Computed values

[PBEsol] FeBaTeO6 (P312): largest spin moment on one atom = 1.631 μB
[PBEsol] LiFeSiO4 (Pc): largest spin moment on one atom = 3.712 μB
[HSE06] Hf5MnRh4 (P4/mmm), (110) surface, 6.8 Å film: largest spin moment on one atom = 3.810 μB
[HSE06] monoclinic lanthanum tantalate, C substituting for O (C(O)) (site 3 of 4), 6.25% C (remark: doubtful): largest spin moment on one atom = 1.078 μB